1. orthorhombic Ga₅Ni₃Sc₂ in Cmc2₁: DFT-r2SCAN ρλ along the worst axis 65.0 ×10⁻¹⁶ Ω m²
2. tetragonal Ga₂CuNi₂ in P4/mbm: DFT-r2SCAN ρλ along the worst axis 15.7 ×10⁻¹⁶ Ω m²
3. LaSiAs3 in Pbca: DFT-r2SCAN ρλ along the worst axis 299 ×10⁻¹⁶ Ω m²
4. monoclinic MoTa₂Se₆ in C2/m: r2SCAN+rVV10 ρλ along the worst axis 148 ×10⁻¹⁶ Ω m²
5. orthorhombic Pd₆Fe₂Sb in Fmmm: DFT-r2SCAN ρλ along the worst axis 40.2 ×10⁻¹⁶ Ω m²
6. monoclinic ZnY₂Si in P2₁/m: DFT-r2SCAN ρλ along the worst axis 33.5 ×10⁻¹⁶ Ω m², degree of transport spin polarisation 29 %
7. hexagonal ordered Hf₂CSe₀.₅S₀.₅ in P6̄m2: DFT-r2SCAN ρλ along the worst axis 54.4 ×10⁻¹⁶ Ω m²
8. Ba2AgZn3Sn4 in P-4m2: DFT-r2SCAN ρλ along the worst axis 37.1 ×10⁻¹⁶ Ω m²
9. SrRhCu3 in Cmcm: DFT-r2SCAN ρλ along the worst axis 26.5 ×10⁻¹⁶ Ω m²
10. rhombohedral WPuN₃ in R3c: DFT-r2SCAN ρλ along the worst axis 659 ×10⁻¹⁶ Ω m², degree of transport spin polarisation -82 %
11. tetragonal AlAgNi₆ in P4/mmm: DFT-r2SCAN ρλ along the worst axis 9.89 ×10⁻¹⁶ Ω m², degree of transport spin polarisation 39 %
12. Ni14CuSn in Amm2: DFT-r2SCAN ρλ along the worst axis 10.9 ×10⁻¹⁶ Ω m², degree of transport spin polarisation 55 %